When an ordered monolayer of the phosphonic acid C6H7O3P (R-PO(OH)2 → RPO3* + H2, R = phenyl) on pristine W(110) (Γ = 3.54 molecules nm⁻², 1/cell) is calculated with rev-vdW-DF2 (remark: this kind of calculation missed its lab check; such tilts were far too large), the chain tilt with respect to the substrate normal is 1 degrees. When an ordered monolayer of the phosphonic acid C11H25O3P (R-PO(OH)2 → RPO3H* + H*, R = undecyl, H* on a surface anion) on clean TiO2 anatase (101) (Γ = 2.58 molecules nm⁻², 1/cell) is calculated with rev-vdW-DF2 (remark: this kind of calculation missed its lab check; such tilts were far too large), the chain tilt with respect to the substrate normal is 64 degrees.